According to r2SCAN meta-GGA, Ag7Al (P4/mmm) has a field gradient Vzz (Al) of -0.24 ×10²¹ V/m², a field gradient's asymmetry (Al) of 0.00, a quadrupole coupling size (Al) of 0.859 MHz and a highest NQR line (Al) of 0.258 MHz.

According to r²SCAN+U, NiO8Pu2 (C2/m) has a field gradient Vzz (Ni) of -4.29 ×10²¹ V/m², a field gradient's asymmetry (Ni) of 0.10, a quadrupole coupling size (Ni) of 16.8 MHz and a highest NQR line (Ni) of 8.41 MHz.

At the r²SCAN+rVV10 level, MnNa3Pu2Se6 (C2/m) shows a field gradient Vzz (Mn) of 0.49 ×10²¹ V/m², a field gradient's asymmetry (Mn) of 0.23, a quadrupole coupling size (Mn) of 3.88 MHz and a highest NQR line (Mn) of 1.15 MHz.

According to r2SCAN meta-GGA, CaCu4Y (Immm) has a field gradient Vzz (Cu) of 4.23 ×10²¹ V/m², a field gradient's asymmetry (Cu) of 0.04, a quadrupole coupling size (Cu) of 22.5 MHz and a highest NQR line (Cu) of 11.3 MHz.

At the r2SCAN meta-GGA level, B12Hf (Fm-3m) shows a field gradient Vzz (Hf) of 0.00 ×10²¹ V/m², a field gradient Vzz (B) of 1.14 ×10²¹ V/m², a field gradient's asymmetry (B) of 0.91, a quadrupole coupling size (B) of 1.12 MHz and a highest NQR line (B) of 0.634 MHz.

At the r²SCAN+U level, O9P2SrV2 (Pnma) shows a field gradient Vzz (Sr) of 4.25 ×10²¹ V/m², a field gradient's asymmetry (Sr) of 0.09, a quadrupole coupling size (Sr) of 31.3 MHz and a highest NQR line (Sr) of 5.22 MHz.

According to r2SCAN meta-GGA, Co3Ge2Y (P6/mmm) has a field gradient Vzz (Ge) of -9.86 ×10²¹ V/m², a field gradient's asymmetry (Ge) of 0.00, a quadrupole coupling size (Ge) of 46.7 MHz and a highest NQR line (Ge) of 7.79 MHz.

At the r2SCAN meta-GGA level, As2CsO8Ta (C2/m) shows a field gradient Vzz (Cs) of 4.67 ×10²¹ V/m², a field gradient's asymmetry (Cs) of 0.95, a quadrupole coupling size (Cs) of 0.387 MHz, a highest NQR line (Cs) of 0.075 MHz, a field gradient Vzz (Ta) of 7.03 ×10²¹ V/m² and a field gradient's asymmetry (Ta) of 0.67.

According to r2SCAN meta-GGA, F6Rb2Se (P-3m1) has a field gradient Vzz (F) of 13.0 ×10²¹ V/m² and a field gradient's asymmetry (F) of 0.06.

At the r2SCAN meta-GGA level, AgAl2V (P4/mmm) shows a field gradient Vzz (Al) of 0.17 ×10²¹ V/m², a field gradient's asymmetry (Al) of 0.00, a quadrupole coupling size (Al) of 0.612 MHz and a highest NQR line (Al) of 0.184 MHz.

According to r²SCAN+rVV10, Ba2Bi5Rh3 (Ibam) has a field gradient Vzz (Ba) of 0.91 ×10²¹ V/m², a field gradient's asymmetry (Ba) of 0.24, a quadrupole coupling size (Ba) of 5.19 MHz and a highest NQR line (Ba) of 2.62 MHz.

According to r2SCAN meta-GGA, Ir9Nb2Ti (P4/mmm) has a field gradient Vzz (Ti) of 0.20 ×10²¹ V/m², a field gradient's asymmetry (Ti) of 0.00, a quadrupole coupling size (Ti) of 1.21 MHz and a highest NQR line (Ti) of 0.259 MHz.

According to r2SCAN meta-GGA, Cu10LaZr (Pmmm) has a field gradient Vzz (La) of 10.7 ×10²¹ V/m², a field gradient's asymmetry (La) of 0.21, a quadrupole coupling size (La) of 53.1 MHz, a highest NQR line (La) of 11.3 MHz, a field gradient Vzz (Zr) of 6.00 ×10²¹ V/m² and a field gradient's asymmetry (Zr) of 0.47.

According to r2SCAN meta-GGA, Ag2AlSn (P4/mmm) has a field gradient Vzz (Sn) of 9.38 ×10²¹ V/m² and a field gradient's asymmetry (Sn) of 0.00.

At the r2SCAN meta-GGA level, Cu2GaSc (P63/mmc) shows a field gradient Vzz (Sc) of -1.20 ×10²¹ V/m², a field gradient's asymmetry (Sc) of 0.00, a quadrupole coupling size (Sc) of 6.40 MHz, a highest NQR line (Sc) of 1.37 MHz, a field gradient Vzz (Cu) of -0.85 ×10²¹ V/m² and a field gradient's asymmetry (Cu) of 0.00.

At the r²SCAN+rVV10 level, C10H6Cu2N4 (C2/c) shows a field gradient Vzz (Cu) of 14.6 ×10²¹ V/m², a field gradient's asymmetry (Cu) of 0.35, a quadrupole coupling size (Cu) of 77.6 MHz and a highest NQR line (Cu) of 39.6 MHz.

According to r²SCAN+U+rVV10, CsTlNiBr6 (P312) has a field gradient Vzz (Cs) of -6.87 ×10²¹ V/m², a field gradient's asymmetry (Cs) of 0.00, a quadrupole coupling size (Cs) of 0.570 MHz, a highest NQR line (Cs) of 0.122 MHz, a field gradient Vzz (Tl) of 2.40 ×10²¹ V/m² and a field gradient's asymmetry (Tl) of 0.00.

According to r2SCAN meta-GGA, Ga4ScZn (Immm) has a field gradient Vzz (Sc) of -0.81 ×10²¹ V/m², a field gradient's asymmetry (Sc) of 0.41, a quadrupole coupling size (Sc) of 4.32 MHz, a highest NQR line (Sc) of 0.909 MHz, a field gradient Vzz (Zn) of 3.39 ×10²¹ V/m² and a field gradient's asymmetry (Zn) of 0.98.

At the r2SCAN meta-GGA level, Al3Hf3RuSi2 (P-62m) shows a field gradient Vzz (Hf) of 12.6 ×10²¹ V/m², a field gradient's asymmetry (Hf) of 0.29, a quadrupole coupling size (Hf) of 1029 MHz, a highest NQR line (Hf) of 219 MHz, a field gradient Vzz (Ru) of 1.11 ×10²¹ V/m² and a field gradient's asymmetry (Ru) of 0.00.

At the r²SCAN+rVV10 level, C17H15N2O3P (P-1) shows a field gradient Vzz (P) of 3.47 ×10²¹ V/m² and a field gradient's asymmetry (P) of 0.19.

At the r²SCAN+U level, Ba3Fe2RhO9 (P-3m1) shows a field gradient Vzz (Fe) of 2.09 ×10²¹ V/m², a field gradient's asymmetry (Fe) of 0.00, a field gradient Vzz (Rh) of 0.25 ×10²¹ V/m² and a field gradient's asymmetry (Rh) of 0.00.

According to r2SCAN meta-GGA, C2InTi4Zn (P-6m2) has a field gradient Vzz (Zn) of -11.2 ×10²¹ V/m², a field gradient's asymmetry (Zn) of 0.00, a quadrupole coupling size (Zn) of 33.1 MHz, a highest NQR line (Zn) of 9.92 MHz, a field gradient Vzz (In) of -23.2 ×10²¹ V/m² and a field gradient's asymmetry (In) of 0.00.

According to r2SCAN meta-GGA, Cu2ZnSbS4 (I-42m) has a field gradient Vzz (Cu) of -1.41 ×10²¹ V/m², a field gradient's asymmetry (Cu) of 0.00, a quadrupole coupling size (Cu) of 7.49 MHz, a highest NQR line (Cu) of 3.74 MHz, a field gradient Vzz (Zn) of -0.97 ×10²¹ V/m² and a field gradient's asymmetry (Zn) of 0.00.

According to r²SCAN+rVV10, Ag2AlSe4Sr (I222) has a field gradient Vzz (Ag) of 8.00 ×10²¹ V/m², a field gradient's asymmetry (Ag) of 0.78, a field gradient Vzz (Sr) of -1.77 ×10²¹ V/m², a field gradient's asymmetry (Sr) of 0.24, a quadrupole coupling size (Sr) of 13.1 MHz and a highest NQR line (Sr) of 2.17 MHz.